Computed values

Cs2InGaBr6 in Fm-3m / rev-vdW-DF2 / net magnetic moment μ: 0.00 μB per atom
La2CuFeO6 in R-3 / HSE06 / net magnetic moment μ: 0.30 μB per atom
ScTaRe2 in Fm-3m / r²SCAN / net magnetic moment μ: 0.00 μB per atom
LiBiW2O8 in I-4 / HSE06 / net magnetic moment μ: 0.00 μB per atom
enargite-type Cu3SbS4 / HSEsol / net magnetic moment μ: 0.00 μB per atom
LiAuSb in F-43m / PBE / net magnetic moment μ: 0.00 μB per atom
CrCoAs in P4/nmm / PBE / net magnetic moment μ: 0.00 μB per atom
KRh6Ge4 in P-6m2 / r²SCAN / net magnetic moment μ: 0.00 μB per atom
NiBSe in P213 / PBE / net magnetic moment μ: 0.00 μB per atom
Mn4VS8 in F-43m / r²SCAN / net magnetic moment μ: 1.31 μB per atom
ScRh3B in Pm / r²SCAN (remark: the magnetic order is undecided) / net magnetic moment μ: 0.03 μB per atom
K2BaAs2 in I4/mmm / HSE06 / net magnetic moment μ: 0.00 μB per atom
Gd2MgMnO6 in R-3 / r2SCAN+U+rVV10 / net magnetic moment μ: 0.00 μB per atom
K2SiH6 in P-3m1 / r²SCAN / net magnetic moment μ: 0.00 μB per atom
C15b AuBe5 / PBE / net magnetic moment μ: 0.00 μB per atom
GdPd5In4 in P4/m / r²SCAN / net magnetic moment μ: 0.72 μB per atom
CdAlGeN3 in P21 / HSEsol / net magnetic moment μ: 0.00 μB per atom
Ni2InRuO6 in R3 / r2SCAN+U / net magnetic moment μ: 0.10 μB per atom
Y2ScP3 in P-3m1 / r²SCAN / net magnetic moment μ: 0.00 μB per atom
CaMn2B6 in Immm / r²SCAN / net magnetic moment μ: 0.00 μB per atom
MnSe in P4/nmm / r2SCAN+rVV10 / net magnetic moment μ: 0.00 μB per atom
Si in P21/m / r²SCAN / net magnetic moment μ: 0.00 μB per atom
A15 V3Ga / PBE / net magnetic moment μ: 0.18 μB per atom
Mn2Fe2Ge in I4/mmm / r²SCAN / net magnetic moment μ: 0.00 μB per atom